DFT results

| Compound | Space group | Case | Theory | Result | measured |
|---|---|---|---|---|---|
| ZrNiGe half-Heusler | - | - | r2SCAN | arithmetic mean of the Voigt and Reuss shear moduli 88.13 GPa; isotropic Young's modulus in the Voigt–Reuss–Hill (VRH) scheme 220.9 GPa; C11 268.6 GPa; C12 89.76 GPa; C44 87.28 GPa; Voigt-Reuss-Hill Poisson ratio ν_VRH 0.254 | - |
| Ti₂WCuAl₈ | Amm2, No. 38 | Fe substitutional on Al (FeAl) (next to 8 Al, 1 Cu, 2 Ti and 1 W), on 1 of 24 sublattice sites | r2SCAN+rVV10 | electronic density of states near the Fermi level (within about 0.4 eV) 0.380 states/eV per atom; DOS spin polarization near EF -5.88 %; net magnetic moment of the simulation cell (spin only) 2.2 μB; maximum site-projected spin moment 2.493 μB | - |
| K₂HgSnSe₄ | I-42m, No. 121 | (001) slab, 10.4 Å thin film | MS1 | ionization potential 5.51 eV | - |
| HfCoSi | P4/nmm | (100) surface, 7.4 Å film | HSE06 | electronic density of states near the Fermi level (within about 0.2 eV) 0.350 states/eV per atom | - |
| IrNiCu₄ | P4/mmm, No. 123 | (110) slab, 9.2 Å thin film | r2SCAN | mean nearest-neighbour (NN) spacing 2.465 angstrom; slab thickness between the outermost nuclei 7.351 angstrom; minimum distance between any two atoms 2.385 angstrom | - |
| Pt4Ag | I4/m | - | r2SCAN | electronic density of states near the Fermi level (within about 0.4 eV) 1.034 states/eV per atom; arithmetic mean of the Voigt and Reuss shear moduli 51.42 GPa; isotropic Young's modulus in the Voigt–Reuss–Hill (VRH) scheme 143.3 GPa; C11 272.4 GPa; C12 168.3 GPa; C13 221.6 GPa | - |
| U3O8 | P-31m | - | PBEsol | ΔEf -2.94 eV/atom | U3O8 (Amm2): formation enthalpy -854.4 kcal/mol (298 K, combustion calorimetry) |
| RhPt₂Ga₂ | P-3m1, No. 164 | (10-10) slab, 10.7 Å thin film | PBEsol | electronic density of states near the Fermi level (within about 0.2 eV) 0.301 states/eV per atom | - |
| MnFe₂Pt₈ | C2/m, No. 12 | - | r2SCAN | atomic volume 14.8 Å3/atom | - |
| Mg4Ag3In | P4/mmm | Cd substituting for In, 1 in 4 | PBEsol | substitution energy E_sub -0.12 eV | - |
| In₈As₇Sb | P-4m2, No. 115 | Si substitutional on In (SiIn) (next to 3 As and 1 Sb), on 1 of 16 sublattice sites | HSE06 | substitution energy E_sub 1.53 eV | - |
| CoAuSn₆ | R-3, No. 148 | (10-10) slab, 9.1 Å thin film | HSEsol | calculated band gap Eg 0.00 eV | - |